Q: What does DFT (r2SCAN) give for monoclinic FeCoP₆ (C2/m, no. 12)?
A: The EFG Vzz (Fe) is 7.00 ×10²¹ V/m², the Fe quadrupolar asymmetry parameter ηQ is 0.31, the EFG Vzz (Co) is -1.06 ×10²¹ V/m², the Co quadrupolar asymmetry parameter ηQ is 0.43, the Co NQCC (absolute value) is 10.8 MHz and the highest Co NQR frequency is 2.26 MHz.

Task: estimate the DFT (r2SCAN) result for triclinic NaYbP₂S₆ (P-1, no. 2).
Answer: EFG Vzz (Na) 0.76 ×10²¹ V/m², Na quadrupolar asymmetry parameter ηQ 0.51, Na NQCC (absolute value) 1.91 MHz and highest Na NQR frequency 0.995 MHz

Q: What does DFT (r2SCAN) give for cubic Ra₂MgMoO₆ (Fm-3m, no. 225)?
A: The EFG Vzz (Ra) is 0.00 ×10²¹ V/m², the EFG Vzz (Mg) is 0.00 ×10²¹ V/m², the EFG Vzz (Mo) is 0.00 ×10²¹ V/m², the EFG Vzz (O) is 2.04 ×10²¹ V/m², the O quadrupolar asymmetry parameter ηQ is 0.00 and the O NQCC (absolute value) is 1.26 MHz.

Q: What does DFT (r2SCAN) give for orthorhombic Li₂AgSnF₈ (Cmmm, no. 65)?
A: The EFG Vzz (Li) is 0.057 ×10²¹ V/m², the Li quadrupolar asymmetry parameter ηQ is 0.77, the Li NQCC (absolute value) is 0.056 MHz, the highest Li NQR frequency is 0.030 MHz, the EFG Vzz (Ag) is 13.8 ×10²¹ V/m² and the Ag quadrupolar asymmetry parameter ηQ is 0.31.

Q: What does DFT (r2SCAN) give for FeCo14Ni (Amm2)?
A: The EFG Vzz (Fe) is 0.85 ×10²¹ V/m², the Fe quadrupolar asymmetry parameter ηQ is 0.29, the EFG Vzz (Ni) is 1.67 ×10²¹ V/m², the Ni quadrupolar asymmetry parameter ηQ is 0.02, the Ni NQCC (absolute value) is 6.53 MHz and the highest Ni NQR frequency is 3.27 MHz.

Task: estimate the DFT (r2SCAN) result for Sc5RhIn4 (P4/mmm).
Answer: EFG Vzz (Rh) 2.89 ×10²¹ V/m² and Rh quadrupolar asymmetry parameter ηQ 0.00

Q: What does DFT (r2SCAN) give for orthorhombic CeMnON (Pmc2₁, no. 26)?
A: The EFG Vzz (Mn) is -2.92 ×10²¹ V/m², the Mn quadrupolar asymmetry parameter ηQ is 0.59, the Mn NQCC (absolute value) is 23.3 MHz, the highest Mn NQR frequency is 6.59 MHz, the EFG Vzz (O) is 3.78 ×10²¹ V/m² and the O quadrupolar asymmetry parameter ηQ is 0.49.

Q: What does r²SCAN+rVV10 give for BaYCuTe2S (Cmcm)?
A: The EFG Vzz (S) is 5.56 ×10²¹ V/m², the S quadrupolar asymmetry parameter ηQ is 0.33, the S NQCC (absolute value) is 9.32 MHz and the highest S NQR frequency is 4.74 MHz.

Task: estimate the r²SCAN+rVV10 result for Bi2AuF12 (P-1).
Answer: EFG Vzz (Bi) 15.6 ×10²¹ V/m², Bi quadrupolar asymmetry parameter ηQ 0.90, Bi NQCC (absolute value) 160 MHz and highest Bi NQR frequency 24.7 MHz

Task: estimate the DFT (r2SCAN) result for monoclinic Ba₂Pd₆Bi (C2/m, no. 12).
Answer: EFG Vzz (Ba) 3.24 ×10²¹ V/m², Ba quadrupolar asymmetry parameter ηQ 0.53, Ba NQCC (absolute value) 18.5 MHz, highest Ba NQR frequency 9.67 MHz, EFG Vzz (Bi) -3.95 ×10²¹ V/m² and Bi quadrupolar asymmetry parameter ηQ 0.61

Task: estimate the r²SCAN+U+rVV10 result for tetragonal Rb₂MnI₂Cl₄ (I4/mmm, no. 139).
Answer: EFG Vzz (Rb) 1.47 ×10²¹ V/m², Rb quadrupolar asymmetry parameter ηQ 0.00, Rb NQCC (absolute value) 4.74 MHz, highest Rb NQR frequency 2.37 MHz, EFG Vzz (Mn) 3.18 ×10²¹ V/m² and Mn quadrupolar asymmetry parameter ηQ 0.00

Task: estimate the DFT (r2SCAN) result for orthorhombic Ir₂GeAs (Pmc2₁, no. 26).
Answer: EFG Vzz (Ge) 10.2 ×10²¹ V/m², Ge quadrupolar asymmetry parameter ηQ 0.87, Ge NQCC (absolute value) 48.5 MHz, highest Ge NQR frequency 7.56 MHz, EFG Vzz (As) -9.79 ×10²¹ V/m² and As quadrupolar asymmetry parameter ηQ 0.94

Task: estimate the r²SCAN+rVV10 result for tetragonal CaIn₂Sb (P4/mmm, no. 123).
Answer: EFG Vzz (Ca) 1.51 ×10²¹ V/m², Ca quadrupolar asymmetry parameter ηQ 0.00, Ca NQCC (absolute value) 1.49 MHz, highest Ca NQR frequency 0.319 MHz, EFG Vzz (In) -7.88 ×10²¹ V/m² and In quadrupolar asymmetry parameter ηQ 0.11

Q: What does DFT (r2SCAN) give for orthorhombic BaAlSn₂ (Cmcm, no. 63)?
A: The EFG Vzz (Ba) is 0.86 ×10²¹ V/m², the Ba quadrupolar asymmetry parameter ηQ is 0.97, the Ba NQCC (absolute value) is 4.90 MHz, the highest Ba NQR frequency is 2.81 MHz, the EFG Vzz (Al) is 0.66 ×10²¹ V/m² and the Al quadrupolar asymmetry parameter ηQ is 0.90.

Q: What does DFT (r2SCAN) give for Hf2WSi2 (P4/mbm)?
A: The EFG Vzz (Si) is 1.93 ×10²¹ V/m² and the Si quadrupolar asymmetry parameter ηQ is 0.26.

Q: What does r²SCAN+rVV10 give for trigonal HgAlTeI (P3m1, no. 156)?
A: The EFG Vzz (I) is 57.4 ×10²¹ V/m², the I quadrupolar asymmetry parameter ηQ is 0.00, the I NQCC (absolute value) is 954 MHz and the highest I NQR frequency is 286 MHz.